First-principles data

Compound & Space group & Case & Method & Remark & Result \\
\hline
wurtzite gallium(III) nitride & P6$_{3}$mc, #186 & Al-on-Ga substitution complexed with a N monovacancy, net spin moment: 1 μB for charge +2, 0 μB for charge +1 & HSE & one charge is never the lowest (negative U); the pair isn't bound at some charges & ε(2+/+) − E$_{v}$ 0.45 eV; E$_{c}$ − ε(2+/+) 2.76 eV \\
zinc-blende gallium(III) arsenide & - & Si-on-As substitution complexed with a Ga monovacancy, net spin moment: 0 μB for charge -2, 1 μB for charge -3 & DD-r2SCAN & the pair isn't bound at some charges & ε(2-/3-) − E$_{v}$ 1.09 eV; E$_{c}$ − ε(2-/3-) 0.25 eV \\
monoclinic Al$_{7}$BN$_{8}$ & Cm, #8 & Cd-on-Al substitution, alloy with ordered site occupancy, 4b crystallographic site with 4 adjacent nitrogen atoms, 1.90 Å away on average & G0W0@r2SCAN + r2SCAN relaxation energies & the host's gap may be too narrow; not converged with the cell's size; not checked against measurements & ε(0/-) − E$_{v}$ 1.19 eV \\
rutile GeO2 & P42/mnm & Cu on Ge's site, net spin 2 μB at charge -1 and 1 μB at charge -2 & HISS & this method missed its lab check & ε(-/2-) − E$_{v}$ 2.76 eV; E$_{c}$ − ε(-/2-) 2.28 eV \\